Computed values

As2Se3 in C2/m, No. 12
functional: r2SCAN
r2SCAN electron-phonon coupling constant λ at a doping of 0.1 holes per atom: 0.53
ω_log (r2SCAN, 0.1 holes/atom): 8.7 meV
anisotropic Tc at a doping of 0.1 holes per atom (r2SCAN): 1.5 K
r2SCAN superconducting transition temperature at a doping of 0.1 holes per atom: 1.3 K

ZrS2 in P-3m1
functional: r2SCAN
r2SCAN electron-phonon coupling constant λ at a doping of 0.1 holes per atom: 0.26
ω_log (r2SCAN, 0.1 holes/atom): 13.0 meV
anisotropic Tc at a doping of 0.1 holes per atom (r2SCAN): 0.0 K
r2SCAN superconducting transition temperature at a doping of 0.1 holes per atom: 0.0 K